DFT results

| Crystal | Symmetry | Functional | Result |
|---|---|---|---|
| Ga2Se2S | Cc, no. 9 | r2SCAN | mean longitudinal polar phonon 27 meV |
| NiS3O9 | Cc, no. 9 | r2SCAN+U and HSE06 | largest longitudinal e 0.18 C/m²; largest longitudinal d 6.1 pC/N; largest shear d 11.4 pC/N; largest longitudinal g 127 mV m/N; largest thickness coupling k2 1.6 %; largest shear thickness coupling k2 2.6 % |